DFT results

When non-polar orthorhombic Hf0.5Zr0.5O2 (space group Pbcn) doped with 3.12 cat.% Ge (fully relaxed, single Zr16Hf15GeO64 SQS) is calculated with HSE06 on r²SCAN+rVV10 geometries (remark: not checked against measurements), the energy relative to the polar orthorhombic Pca2_1 phase is 8.2 meV per formula unit.
When SiBr3Cl(a) → SiBr3(a) + Cl(a) on the Si-terminated (111) face of TiSi2, Strukturbericht C54 is calculated with RPBE//rev-vdW-DF2 (remark: the reactant is unbound in this method, so this means little), the activation energy (Ea) relative to the adsorbed reactant state is 0.81 eV.